Crystal, Space group, Theory, Result
C14H9Cl2NO5, P-1, DFT-HSE06, computed least direct gap 3.37 eV; computed band gap with spin-orbit coupling 3.36 eV
BaVMo2O8, P-3m1, DFT-HSE06, computed least direct gap 1.80 eV
In3GaSb4, I-42m, DFT-HSE06, computed least direct gap 0.43 eV; computed band gap with spin-orbit coupling 0.17 eV; computed least direct gap with spin-orbit coupling 0.17 eV
SrCa4(PO4)3F, P63, DFT-HSE06, computed least direct gap 7.51 eV; computed band gap with spin-orbit coupling 7.48 eV